Calculated properties

the gas-phase ligand exchange ReF6 + SiH2I2 → ReF5I + SiH2FI | transition-state theory with Eckart tunneling on PBE0-D3(BJ)//ωB97X-D3(BJ) (remark: not checked against measurements; strong spin-orbit coupling is left out) | log10 of the rate constant in cm³ molecule⁻¹ s⁻¹ (100 °C, high-pressure limit) -29.5 | log10 of the rate constant in cm³ molecule⁻¹ s⁻¹ (200 °C, high-pressure limit) -26.5 | log10 of the rate constant in cm³ molecule⁻¹ s⁻¹ (300 °C, high-pressure limit) -24.6 | log10 of the rate constant in cm³ molecule⁻¹ s⁻¹ (400 °C, high-pressure limit) -23.2
gas-phase proton-transfer reaction AlCl2F + HCl → AlCl3 + HF | transition-state theory with Eckart tunneling on PBE0-D3(BJ)//ωB97X-D3(BJ) (remark: the same calculation in ωB97M-V missed its lab check on rates; overstated, as the saddle lies below the reactants) | log10 of the rate constant in cm³ molecule⁻¹ s⁻¹ (100 °C, high-pressure limit) -12.5 | log10 of the rate constant in cm³ molecule⁻¹ s⁻¹ (200 °C, high-pressure limit) -11.9 | log10 of the rate constant in cm³ molecule⁻¹ s⁻¹ (300 °C, high-pressure limit) -11.7 | log10 of the rate constant in cm³ molecule⁻¹ s⁻¹ (400 °C, high-pressure limit) -11.7
the gas-phase ligand exchange RuCl4 + SiH(CH3)3 → RuHCl3 + SiCl(CH3)3 | transition-state theory with Eckart tunneling on r2SCAN-D4//ωB97X-D3(BJ) (remark: not checked against measurements; a ground state's spin is unsure) | log10 of the rate constant in cm³ molecule⁻¹ s⁻¹ (100 °C, high-pressure limit) -19.1 | log10 of the rate constant in cm³ molecule⁻¹ s⁻¹ (200 °C, high-pressure limit) -18.1 | log10 of the rate constant in cm³ molecule⁻¹ s⁻¹ (300 °C, high-pressure limit) -17.5 | log10 of the rate constant in cm³ molecule⁻¹ s⁻¹ (400 °C, high-pressure limit) -17.0
the gas-phase protolysis Co(CH2CHCH2)(CO)3 + H2O2 → Co(OOH)(CO)3 + CH3CHCH2 | transition-state theory with Eckart tunneling on PBE0-D3(BJ)//ωB97X-D3(BJ) (remark: the same calculation in ωB97M-V missed its lab check on rates; needs a change of spin, so may be far slower; another path, which needs no crossing of spins, may set the rate) | log10 of the rate constant in cm³ molecule⁻¹ s⁻¹ (100 °C, triplet path, high-pressure limit) -25.5 | log10 of the rate constant in cm³ molecule⁻¹ s⁻¹ (200 °C, triplet path, high-pressure limit) -22.8 | log10 of the rate constant in cm³ molecule⁻¹ s⁻¹ (300 °C, triplet path, high-pressure limit) -20.9 | log10 of the rate constant in cm³ molecule⁻¹ s⁻¹ (400 °C, triplet path, high-pressure limit) -19.6
gas-phase abstraction Ru(Me-amd)2(CO)2 + CH3 → Ru(CH3NC(CH2)NCH3)(Me-amd)(CO)2 + CH4, Me-amd: N,N'-dimethylacetamidinate | transition-state theory with Eckart tunneling on r2SCAN-D4//ωB97X-D3(BJ) (remark: not checked against measurements) | log10 of the rate constant in cm³ molecule⁻¹ s⁻¹ (100 °C, high-pressure limit) -15.9 | log10 of the rate constant in cm³ molecule⁻¹ s⁻¹ (200 °C, high-pressure limit) -15.4 | log10 of the rate constant in cm³ molecule⁻¹ s⁻¹ (300 °C, high-pressure limit) -15.1 | log10 of the rate constant in cm³ molecule⁻¹ s⁻¹ (400 °C, high-pressure limit) -14.7
the gas-phase protolysis GeH4 + PH3 → GeH3PH2 + H2 | transition-state theory with Eckart tunneling on CCSD(T)//ωB97X-D3(BJ) (remark: the same calculation in ωB97M-V missed its lab check on rates; its basis overbinds saddles with such heavy atoms, so the barrier is probably too low) | log10 of the rate constant in cm³ molecule⁻¹ s⁻¹ (100 °C, high-pressure limit) -47.8 | log10 of the rate constant in cm³ molecule⁻¹ s⁻¹ (200 °C, high-pressure limit) -40.6 | log10 of the rate constant in cm³ molecule⁻¹ s⁻¹ (300 °C, high-pressure limit) -35.6 | log10 of the rate constant in cm³ molecule⁻¹ s⁻¹ (400 °C, high-pressure limit) -32.0
gas-phase insertion MoH2(EtCp)2 + SiH2 → MoH(EtCp)2(SiH3) | transition-state theory with Eckart tunneling on PBE0-D3(BJ)//ωB97X-D3(BJ) (remark: the same calculation in ωB97M-V missed its lab check on rates; in ωB97M-V at 300 °C it's limited by collisions, so only an upper bound; overstated, as the saddle lies below the reactants; may be far slower at low pressure) | log10 of the rate constant in cm³ molecule⁻¹ s⁻¹ (100 °C, high-pressure limit) -9.4 | log10 of the rate constant in cm³ molecule⁻¹ s⁻¹ (200 °C, high-pressure limit) -9.3 | log10 of the rate constant in cm³ molecule⁻¹ s⁻¹ (300 °C, high-pressure limit) -9.3 | log10 of the rate constant in cm³ molecule⁻¹ s⁻¹ (400 °C, high-pressure limit) -9.2
gas-phase reaction MoOF4 + SiCl(OSiH3)3 → Mo(OSi(OSiH3)3)ClF4, second reactant: a molecular model of a chloride; surface modeled: silica | transition-state theory with Eckart tunneling on r2SCAN-D4//ωB97X-D3(BJ) (remark: not checked against measurements) | log10 of the rate constant in cm³ molecule⁻¹ s⁻¹ (100 °C, high-pressure limit) -30.7 | log10 of the rate constant in cm³ molecule⁻¹ s⁻¹ (200 °C, high-pressure limit) -27.6 | log10 of the rate constant in cm³ molecule⁻¹ s⁻¹ (300 °C, high-pressure limit) -25.5 | log10 of the rate constant in cm³ molecule⁻¹ s⁻¹ (400 °C, high-pressure limit) -24.1
the gas-phase abstraction Ti(CH3)Cl3 + NH2 → Ti(CH2)Cl3 + NH3 | transition-state theory with Eckart tunneling on ωB97M-V//ωB97X-D3(BJ) (remark: not checked against measurements) | log10 of the rate constant in cm³ molecule⁻¹ s⁻¹ (100 °C, high-pressure limit) -16.2 | log10 of the rate constant in cm³ molecule⁻¹ s⁻¹ (200 °C, high-pressure limit) -15.6 | log10 of the rate constant in cm³ molecule⁻¹ s⁻¹ (300 °C, high-pressure limit) -15.2 | log10 of the rate constant in cm³ molecule⁻¹ s⁻¹ (400 °C, high-pressure limit) -14.8
protonolysis channel of the gas-phase HfI4 + (CH3)3CNH2 reaction leading to Hf((CH3)3CNH)I3 + HI | transition-state theory with Eckart tunneling on PBE0-D3(BJ)//ωB97X-D3(BJ) (remark: the same calculation in ωB97M-V missed its lab check on rates) | log10 of the rate constant in cm³ molecule⁻¹ s⁻¹ (100 °C, high-pressure limit) -21.6 | log10 of the rate constant in cm³ molecule⁻¹ s⁻¹ (200 °C, high-pressure limit) -20.2 | log10 of the rate constant in cm³ molecule⁻¹ s⁻¹ (300 °C, high-pressure limit) -19.3 | log10 of the rate constant in cm³ molecule⁻¹ s⁻¹ (400 °C, high-pressure limit) -18.6
gas-phase proton-transfer reaction Si(CH3)3(OCH3) + CH3OH → Si(CH3)2(OCH3)2 + CH4 | transition-state theory with Eckart tunneling on r2SCAN-D4//ωB97X-D3(BJ) (remark: the same calculation in ωB97M-V missed its lab check on rates) | log10 of the rate constant in cm³ molecule⁻¹ s⁻¹ (100 °C, high-pressure limit) -36.5 | log10 of the rate constant in cm³ molecule⁻¹ s⁻¹ (200 °C, high-pressure limit) -32.0 | log10 of the rate constant in cm³ molecule⁻¹ s⁻¹ (300 °C, high-pressure limit) -29.0 | log10 of the rate constant in cm³ molecule⁻¹ s⁻¹ (400 °C, high-pressure limit) -26.8
the gas-phase protolysis AlH(CH3)2 + PH3 → Al(CH3)2(PH2) + H2 | transition-state theory with Eckart tunneling on PBE0-D3(BJ)//ωB97X-D3(BJ) (remark: the same calculation in ωB97M-V missed its lab check on rates) | log10 of the rate constant in cm³ molecule⁻¹ s⁻¹ (100 °C, high-pressure limit) -19.4 | log10 of the rate constant in cm³ molecule⁻¹ s⁻¹ (200 °C, high-pressure limit) -18.2 | log10 of the rate constant in cm³ molecule⁻¹ s⁻¹ (300 °C, high-pressure limit) -17.4 | log10 of the rate constant in cm³ molecule⁻¹ s⁻¹ (400 °C, high-pressure limit) -16.7